With r2SCAN meta-GGA, we obtain for a free-standing 1.1 nm thick (001) film of ZrSi2 in Cmcm (6 atomic layers) (remark: this method missed its lab check on elements' work functions) a work function of 4.34 eV. Calculations on Sr on Hf's site in HfO2 in Pca21 (charge -1, spin 1/2, about C1 symmetry, nucleus: O with 1 O at 2.07 Å, 2 Hf at 2.08 Å and 1 Sr at 2.33 Å, with the most spin) with r2SCAN on HSE06 geometries (remark: this charge is never the stable one; the electron may be partly the host's own; in a test radical the isotropic part was over 25% off the all-electron value) yield an isotropic ¹⁷O hyperfine coupling a of -84.4 MHz and an axial ¹⁷O hyperfine coupling b (A∥ = a + 2b) of -91.4 MHz. Calculations on an N dangling bond (backed by two Ga and one Al) with O in place of the N (charge 0; 1.2 Å into the Al0.25Ga0.75N from the interface at the N face (000-1) of Al0.25Ga0.75N; nearest its centre are O at 0.0 Å, Al at 1.8 Å and Ga at 1.9 Å) in a stack of Al0.25Ga0.75N(0001) with an overlayer of Al2O3 with PBEsol on HSE06 geometries (remark: atoms' shifts narrowly missed their lab check; one small model of the interface; the glass has partly ordered) yield an initial-state Al 2p binding-energy shift caused by the defect (one atom 1.8 Å from the defect's centre) of 0.18 eV, an initial-state Ga 2p binding-energy shift caused by the defect (mean over 2 atoms 1.9 Å from the defect's centre) of 0.12 eV, an initial-state N 1s binding-energy shift caused by the defect (one atom 2.9 Å from the defect's centre) of -0.05 eV, an initial-state Al 2p binding-energy shift caused by the defect (one atom 2.9 Å from the defect's centre) of 0.02 eV, an initial-state N 1s binding-energy shift caused by the defect (mean over 2 atoms 3.0 Å from the defect's centre) of 0.00 eV and an initial-state N 1s binding-energy shift caused by the defect (mean over 2 atoms 3.1 Å from the defect's centre) of 0.06 eV. With PBEsol on r2SCAN+rVV10 geometries, we obtain for a parallel-plate capacitor of wurtzite-type Al0.67Sc0.33N(0001) with both Mo(110) plates grounded (8 cation planes thick, ordered alloy with zigzag chains of the rarer cation, bcc Mo strained to fit the film, abrupt single-domain model, with Al in place of all the outermost cations at its top interface, polarized toward the top interface) (remark: not checked against measurements) a shift of the top interface's electron barrier from the stoichiometric interface's of -0.08 eV. With HSE06 hybrid DFT, we obtain for an O vacancy in the near-interface region of SiO2 on polar-face Al0.25Ga0.75N (interface 2, Al0.25Ga0.75N (000-1) (N face)/amorphous SiO2, d = 2.7 Å into the SiO2, site bonded to 2 Si atoms) (remark: one site in one model; includes a wider rearrangement of the stack; not converged with the cell's size; this method missed its lab check; includes rebonding) a mass-weighted displacement ΔQ between the charge states (+2/0) of 15.3 amu^½ Å. With PBEsol on HSE06 geometries, we obtain for a nitrogen-for-phosphorus substitution neighboring a silicon-for-gallium substitution (N_P–Si_Ga) in zincblende GaP in F-43m (charge 0, spin 1/2, about Cs symmetry, nucleus: Si with 1 N at 1.83 Å and 3 P at 2.32 to 2.33 Å, part of the defect and with the most spin) (remark: probably depends on the cell's size) a net spin on the atom (in its Voronoi cell) of 0.096 electrons. With rev-vdW-DF2, we obtain for the reaction BF2* → BF* + F* on Ir(100) a F-B distance in the transition state (breaking bond) of 2.01 Å, a magnitude of the transition state's imaginary frequency (rigid slab) of 277 cm-1, a net Bader charge on the adsorbate in the transition state of -0.24 e and a zero-point correction to the forward barrier of -0.05 eV. With PBE0-D3(BJ)/SMD//B3LYP-D4, we obtain for the aqueous cleavage of the Si-Si bond of Si(SiH3)3-SiH3 (a cluster model of silicon) by NH2O⁻ (3 further explicit waters, etchant at 1 mol/L, associative path) (remark: this method missed its lab check; the change with temperature is unreliable) a log10 of the Eyring rate per bond in s⁻¹ (80 °C, 1 mol/L of etchant) of -3.2. Calculations on a single Nb adatom at a triangular-microfacet step edge (B step) on the (0001) face of Ru with RPBE (remark: the same calculation in r2SCAN+rVV10 missed its lab check on metal adatoms) yield an adsorption energy at the step's foot, from the free atom (negative if bound) of -6.748 eV. Calculations on a suspended (101)-oriented film, 0.81 nm in thickness, of HfAl3 in I4/mmm (D0_22, 9-layer slab, both surfaces Al-terminated, cleavage plane 0.90 Å above the next Al plane) with r2SCAN meta-GGA (remark: partly reconstructed from the ideal cut) yield a relaxed interlayer spacing (layers 1 and 2 from the top) of 0.789 Å, a relaxed interlayer spacing (layers 2 and 3 from the top) of 0.759 Å and a relaxed interlayer spacing (layers 3 and 4 from the top) of 1.043 Å. Calculations on gaseous Ta(NMe2)4 (name: tetrakis(dimethylamido)tantalum) with binary-encounter-Bethe (BEB) theory on G0W0 levels//ωB97X-D3(BJ) (remark: not checked against measurements) yield a peak total electron-impact ionization cross section of 42.6 Å² and an electron energy at the peak of the ionization cross section of 70 eV. Calculations on gaseous Ta(OMe)3 (name: trimethoxotantalum) with CCSD(T)//ωB97X-D3(BJ) (remark: not checked against measurements; the ion is at best metastable) yield an adiabatic electron affinity of -0.36 eV and an anion vertical detachment energy of 0.55 eV. With r2SCAN meta-GGA, we obtain for a calcium-for-yttrium substitution neighboring a hafnium-for-yttrium substitution (Ca_Y–Hf_Y) in cubic Y2O3 (ground-state configuration in each charge state) (remark: not checked against measurements) a relaxation volume (charge -1, Fermi level at the valence band top) of -3.1 Å³ and a relaxation volume (charge -1, Fermi level at the conduction band bottom) of -7.4 Å³. With r2SCAN+rVV10//rev-vdW-DF2, we obtain for Si3H8 on C6H6-covered C54 TiSi2(111) (Si-terminated, initially 1.7 C6H6/nm²) (supercell area of 1.82 nm²) (remark: the same calculation in rev-vdW-DF2 missed its lab check on clean surfaces; a pose with a barely broken bond is lower; an adsorbed state may be short-lived; it may split as it lands) an adsorption energy (negative if bound) of -0.55 eV. With optB88-vdW//rev-vdW-DF2, we obtain for MoOF4 adsorbed on Mo(110) precovered with 10.7 F per nm² (1.12 nm² cell) (remark: the same calculation in rev-vdW-DF2 missed its lab check on clean surfaces; the layer rearranges into a higher form than its reference, and a lower one may exist; an adsorbed state may be short-lived; the layer has a lower arrangement that the search missed) an adsorption energy (negative if bound) of -2.41 eV. Calculations on a boron-for-aluminum substitution neighboring a sulfur-for-nitrogen substitution (B_Al–S_N) in 2H-AlN (defect charge of +1) with r2SCAN meta-GGA yield a Bader charge of N (mean over 3 atoms 2.1 Å from the defect's centre) of -2.33 e, a Bader charge of Al (mean over 3 atoms 2.8 Å from the defect's centre) of 2.38 e, a Bader charge of Al (one atom 2.9 Å from the defect's centre) of 2.40 e, a Bader charge of N (one atom 3.0 Å from the defect's centre) of -2.38 e, a Bader charge of Al (mean over 3 atoms 3.1 Å from the defect's centre) of 2.40 e and a Bader charge of Al (mean over 2 atoms 3.5 Å from the defect's centre) of 2.40 e. Calculations on a shorted FeCAP made of (001)-oriented Pca21 Hf0.5Zr0.5O2 and (100)-oriented, oxygen-terminated RuO2 electrodes (8 cation planes thick, ordered alloy, rutile RuO2 strained to fit the film, abrupt single-domain model, polarization counted from cubic fluorite, with 1/2 O removed for each outermost cation at its top interface, polarized away from the top interface) with spin-polarized r2SCAN+rVV10 on geometries relaxed without spin (remark: the same calculation in HSE06 missed its lab check; sensitive to spin) yield an electron barrier (interface that the polarization points away from) of 2.13 eV, an electron barrier (interface that the polarization points toward) of 1.69 eV, a hole barrier (interface that the polarization points away from) of 2.47 eV and a hole barrier (interface that the polarization points toward) of 2.90 eV. Calculations on a Pbcn Hf0.5Zr0.5O2 (100) slab in vacuum (6 cation layers) (orientation given in the axes of a 4.9 × 5.7 × 5.2 Å cell, Hf planes alternating with Zr planes, 1 HF per surface, in-plane cell area 30 Å²) with one-shot HSE06 on r2SCAN+rVV10 orbitals and geometries (remark: not checked against measurements; sensitive to the arrangement of H; the k-mesh can miss a band edge) yield an electron affinity (from the bulk band edge, mean of both faces) of 2.60 eV. With HSE06 hybrid DFT, we obtain for Zn substituting for Si near the a-SiO2/a-InGaZnO4 interface (4-coordinated site (all O) in amorphous SiO2, 1.0 Å away from interface 1) (remark: one site in one model) a net spin moment (charge state +1) of 1 μB, a length of the Zn atom's shortest bond, to O (charge state +1) of 1.784 Å, an intrinsic atomic orbital (IAO) charge of the Zn atom (charge state +1) of 1.50 e and a largest Hirshfeld spin of one atom, on O (charge state +1) of 0.56 μB. With HSE06 hybrid DFT, we obtain for near-interface H interstitial in HfO2/Ge(001) (3.8 Å into the amorphous HfO2 from interface 1, the upper (001) face of Ge against HfO2, bonded to 1 O at charge +1, bonded to 3 Hf at charge -1) (remark: one site in one model; one charge is only metastable; includes a wider rearrangement of the stack; its rebonding leaves an atom further out short of a bond; its depth differs with its charge; this method missed its lab check) a transition level above valence band of Ge (+1/0) of 2.23 eV, a transition level below conduction band of Ge (+1/0) of -1.57 eV, a transition level above valence band of amorphous HfO2 (+1/0) of 4.15 eV, a transition level below conduction band of amorphous HfO2 (+1/0) of 1.41 eV, a transition level above valence band of Ge (+1/-1) of 1.16 eV and a transition level below conduction band of Ge (+1/-1) of -0.50 eV. Calculations on Ta substituting for Ru at the coincidence interface of RuAl(110) with Ti-terminated TiN(111) (one solute atom per 1.64 nm², matched at 13:21 surface cells, rotated by 11.3°, TiN strained by 1.7% and -1.2%) with DFT (PBEsol) (remark: not checked against measurements; an idealized interface, with no sites tried inside the TiN) yield a segregation energy from a substitutional site in bulk RuAl (negative if bound) (most stable site) of 0.05 eV. With r2SCAN+rVV10, we obtain for the band of the Si-O stretch of OH bonded to Si (mixed with the motion of the slab's own bonds; bend of OH bonded to Si; the higher in wavenumber of 2 such; 6 modes per cell) at the reacting site after the step Zr-O-H* + HfCl4 → Zr-O-HfCl3* + HCl (earlier: ZrCl4 binds at O-H and loses Cl as HCl, then H2O replaces the grafted group's Cl with OH, releasing HCl (three times)) on α-cristobalite SiO2(101) surface with 4.9 single silanol groups per nm² (1.6 nm² surface cell) (remark: such values missed their lab check in r2SCAN+rVV10; the product may have lower forms) a harmonic wavenumber (intensity-weighted mean) of 969 cm-1 and a harmonic wavenumber with D in place of H of 944 cm-1. Calculations on a single Ni adatom on 3% biaxially tensile-strained Au(111) with transition-state theory on r2SCAN+rVV10 (remark: not checked against measurements; functionals disagree on its spin; only a scale, as the barrier is under 3 kT) yield a rate per path of hopping in the easiest direction (250 °C) of 3.2e+11 s⁻¹ and a rate per path of hopping in the easiest direction (400 °C) of 5.6e+11 s⁻¹. Calculations on SiH(OH)2-SiH3 + OH⁻ + N(CH3)4⁺ (aqueous Si–Si cleavage, Si cluster model) (3 extra explicit H2O, [preassociated etchant] = 1 M, associative mechanism) with LC-ωPBE-D3(BJ)/SMD//B3LYP-D4 (remark: this method missed its lab check) yield a Gibbs energy of the reactant complex relative to the separated reactants (25 °C) of -20.7 kJ/mol, a Gibbs energy of the first intermediate relative to the separated reactants (adduct, 25 °C) of 5.7 kJ/mol, a Gibbs energy of the second transition state relative to the separated reactants (Si-Si breaks, 25 °C) of 25.1 kJ/mol, a Gibbs energy of the second intermediate relative to the separated reactants (with the bond broken and a new group on the center, 25 °C) of -13.5 kJ/mol, a Gibbs energy of the third transition state relative to the separated reactants (H transfer, 25 °C) of -11.0 kJ/mol and a Gibbs energy of the product complex relative to the separated reactants (25 °C) of -116.7 kJ/mol.